Computed values

gas-phase ion-pair formation e⁻ + Ti(allyl)Cl3 → Ti(allyl)Cl2⁺ + Cl⁻ + e⁻
functional: r²SCAN-D4//ωB97X-D3(BJ)
remark: not checked against measurements
thermochemical threshold at 0 K: 7.60 eV

electron-impact ion-pair formation from gas-phase Co(O)H giving CoO⁺ and H⁻
functional: ωB97M-V//ωB97X-D3(BJ)
remark: not checked against measurements
thermochemical threshold at 0 K: 10.35 eV

gas-phase dissociative ionization e⁻ + Ru(allyl)(cod) → Ru(allyl)⁺ + cod + 2 e⁻, cod: 1,5-cyclooctadiene
functional: B2GP-PLYP-D3(BJ)//ωB97X-D3(BJ)
remark: not checked against measurements
thermochemical threshold at 0 K: 9.95 eV

gas-phase reaction e + GeS2 → GeS + S⁺ + 2e
functional: CCSD(T)//ωB97X-D3(BJ)
remark: not checked against measurements
thermochemical threshold at 0 K: 12.86 eV

gas-phase dissociative electron attachment e⁻ + MeSH → SMe + H⁻, parent molecule: methanethiol
functional: r²SCAN-D4//ωB97X-D3(BJ)
remark: not checked against measurements
thermochemical threshold at 0 K: 2.87 eV

CrBr2⁻ + O dissociation channel of electron attachment to an isolated CrOBr2 molecule
functional: B2GP-PLYP-D3(BJ)//ωB97X-D3(BJ)
remark: not checked against measurements; spin-contaminated
thermochemical threshold at 0 K: 2.07 eV

gas-phase dissociative ionization e⁻ + ZrCpH3 → ZrH3 + Cp⁺ + 2 e⁻
functional: ωB97M-V//ωB97X-D3(BJ)
remark: not checked against measurements
thermochemical threshold at 0 K: 13.00 eV

gas-phase dissociative ionization e⁻ + SiF(OMe)2 → Si(OMe)2 + F⁺ + 2 e⁻
functional: B2GP-PLYP-D3(BJ)//ωB97X-D3(BJ)
remark: not checked against measurements
thermochemical threshold at 0 K: 21.90 eV

Rh(CO)4⁻ + H dissociation channel of electron attachment to an isolated RhH(CO)4 molecule
functional: ωB97M-V//ωB97X-D3(BJ)
remark: not checked against measurements; far from the other functionals
thermochemical threshold at 0 K: 0.34 eV

gas-phase dissociative electron attachment e⁻ + Sn(OH)(acac) → Sn(OH) + acac⁻, acac: acetylacetonato
functional: ωB97M-V//ωB97X-D3(BJ)
remark: not checked against measurements
thermochemical threshold at 0 K: 1.20 eV

gas-phase dissociative electron attachment e⁻ + ScH(OMe)2 → Sc(OMe)2⁻ + H
functional: PBE0-D3(BJ)//ωB97X-D3(BJ)
remark: not checked against measurements
thermochemical threshold at 0 K: 2.33 eV

electron-impact dissociative attachment of SiF3I gas forming SiF3 and I⁻
functional: r²SCAN-D4//ωB97X-D3(BJ)
remark: not checked against measurements
thermochemical threshold at 0 K: 0.30 eV

electron-impact ion-pair formation from gas-phase IrHCl giving IrH⁺ and Cl⁻
functional: r²SCAN-D4//ωB97X-D3(BJ)
remark: not checked against measurements
thermochemical threshold at 0 K: 8.74 eV

gas-phase electron–NbOF2 collision process yielding the NbOF⁺ fragment ion, a neutral F atom and 2 free electrons
functional: ωB97M-V//ωB97X-D3(BJ)
remark: not checked against measurements
thermochemical threshold at 0 K: 14.28 eV

gas-phase dissociative electron attachment e⁻ + GeMe3(tBu) → GeMe3⁻ + tBu
functional: PBE0-D3(BJ)//ωB97X-D3(BJ)
remark: not checked against measurements
thermochemical threshold at 0 K: 1.79 eV

the gas-phase dissociative ionization e⁻ + C2HF → C2H + F⁺ + 2 e⁻, parent molecule: fluoroacetylene
functional: r²SCAN-D4//ωB97X-D3(BJ)
thermochemical threshold at 0 K: 23.07 eV

electron-impact dissociative attachment of AuCl(NH3) gas forming Au(NH3) and Cl⁻
functional: ωB97M-V//ωB97X-D3(BJ)
remark: not checked against measurements
thermochemical threshold at 0 K: 0.82 eV

gas-phase dissociative electron attachment e⁻ + SnH3(NHMe) → SnH3⁻ + NHMe
functional: r²SCAN-D4//ωB97X-D3(BJ)
remark: not checked against measurements
thermochemical threshold at 0 K: 0.70 eV

electron-induced heterolysis IrF2(OH) → IrF2⁺ + OH⁻ in the gas phase
functional: CCSD(T)//ωB97X-D3(BJ)
remark: not checked against measurements
thermochemical threshold at 0 K: 11.36 eV

gas-phase dissociative ionization e⁻ + NEt → CH3CHN + H⁺ + 2 e⁻, parent molecule: ethylnitrene
functional: r²SCAN-D4//ωB97X-D3(BJ)
remark: not checked against measurements
thermochemical threshold at 0 K: 14.93 eV

the gas-phase dissociative ionization e⁻ + Ru(CO)4(thf) → Ru(CO)3(thf)⁺ + CO + 2 e⁻, thf: tetrahydrofuran
functional: PBE0-D3(BJ)//ωB97X-D3(BJ)
remark: not checked against measurements
thermochemical threshold at 0 K: 7.78 eV

CO2⁻ + H dissociation channel of electron attachment to an isolated O2CH molecule, parent molecule: the neutral radical of the formato ligand
functional: r²SCAN-D4//ωB97X-D3(BJ)
remark: not checked against measurements
thermochemical threshold at 0 K: 0.10 eV

gas-phase reaction e + SiHFBr2 → SiHBr2 + F⁺ + 2e
functional: CCSD(T)//ωB97X-D3(BJ)
remark: not checked against measurements
thermochemical threshold at 0 K: 23.87 eV

gas-phase ion-pair formation e⁻ + InH3(NHMe2) → InH3⁻ + HNMe2⁺ + e⁻
functional: r²SCAN-D4//ωB97X-D3(BJ)
remark: not checked against measurements
thermochemical threshold at 0 K: 8.20 eV